Q: What does PBEsol on r2SCAN+rVV10 geometries give for a substrate-free ZrO₂ film 6 cation layers thick, cut parallel to the (001) plane of the monoclinic P21/c crystal (2 Nd_Zr and 1 V_O in a bare 2×1 cell of 54 Å², dopants in the first subsurface cation layer) (remark: not checked against measurements; includes a lasting rearrangement of the host)?
A: The solution energy of neodymium for host + hexagonal Nd₂O₃ → Nd-doped host + monoclinic ZrO₂ is -0.264 eV per Nd and the E_vac offset change vs. undoped film (dopant-side face − far face) is -0.46 eV.